tetragonal NiCoHfSi2 (100) surface (I-4m2, #119), 3.7 Å thick film
functional: PET-OMat-S (machine-learned potential)
E_surf: 2.06 J/m²

tetragonal SnMg2SiN4 (100) surface (I-4, #82), 7.1 Å thick film
functional: DFT-PBEsol
E_surf: 2.98 J/m²

CoAl6 (Immm), (110) surface, 11.3 Å film
functional: DFT-PBEsol
remark: doubtful: it includes the strain energy of another functional's geometry
E_surf: 1.11 J/m²

rhombohedral Pb5S3SeTe (11-20) surface (R3m, #160), 4.3 Å thick film
functional: PET-OMat-S (machine-learned potential)
E_surf: 0.17 J/m²

face-centered cubic palladium (110) surface, 5.5 Å thick film
functional: DFT-PBEsol
E_surf: 2.02 J/m²
experimental value: Pd (fcc, Fm-3m): mean surface energy 2.1 J/m²

wurtzite magnesium telluride (11-20) surface, 11.4 Å thick film
functional: PBE+D3(BJ)
remark: doubtful: it includes the strain energy of another functional's geometry
E_surf: 0.45 J/m²

bcc molybdenum (111) surface, 7.2 Å thick film
functional: DFT-PBE
remark: doubtful: it includes the strain energy of another functional's geometry
E_surf: 3.10 J/m²
experimental value: Mo (Im-3m): mean surface energy 1.96 J/m² (solid-vapor, at the melting point)

orthorhombic Cu4Pt (001) surface (Immm, #71), 19.5 Å thick film
functional: DFT-PBEsol
E_surf: 2.05 J/m²

tetragonal Zr2N (100) surface (P4_2/mnm, #136), 5.4 Å thick film
functional: DFT (LDA)
remark: doubtful: it includes the strain energy of another functional's geometry
E_surf: 2.74 J/m²

monoclinic magnesium metatitanate (MgTiO3) (C2/m, #12), (100) face, 6.3 Å thick film
functional: rigid-ion Morse (force field)
E_surf: 0.67 J/m²

cubic lead(II) telluride (PbTe) (Fm-3m, #225), (110) face, 4.5 Å thick film
functional: PET-OMat-S (machine-learned potential)
E_surf: 0.15 J/m²

rhombohedral NbVC2 (10-10) surface (R-3m, #166), 3.5 Å thick film
functional: PET-MAD-S 1.6 (machine-learned potential)
E_surf: 2.83 J/m²

rhombohedral GaIn4As5 (11-20) surface (R3m, #160), 4.2 Å thick film
functional: DFT-PBEsol
E_surf: 0.45 J/m²

cubic PtCs2H6 (110) surface (Fm-3m, #225), 12.5 Å thick film
functional: DFT-PBEsol
E_surf: 0.17 J/m²

monoclinic Al4Ni3 (001) surface (C2/m, #12), 9.1 Å thick film
functional: SevenNet-l3i5 (machine-learned potential)
E_surf: 1.54 J/m²

tetragonal titanium aluminide (TiAl) (P4/nmm, #129), (100) face, 9.8 Å thick film
functional: DFT-r2SCAN
E_surf: 1.80 J/m²